Q: What does DFT (PBEsol) give for Fe₃Al₄ in I4/mmm?
A: The a is 2.972 Å and the lattice parameter c is 19.65 Å.

Q: What does hybrid DFT (HSE06) give for a neutral Ge vacancy (next to 2 Ge and 2 Si) in Ge3Si8C in Cm (36-atom cell, from the pure elements) (remark: doubtful: it includes the strain energy of another functional's geometry)?
A: The formation energy E_f is 1.9 eV.

Q: What does DFT (r2SCAN) give for a neutral vacancy on the calcium sublattice (VCa) in Ca₂Y₃S₆ in C2/m (33-atom supercell, elemental reference states)?
A: The formation energy E_f is 2.4 eV.

Q: What does PET-OMat-S+D3(BJ) (machine-learned potential) give for ordered SnS₁.₂Se₀.₈ in C2/m?
A: The bulk modulus K is 31 GPa.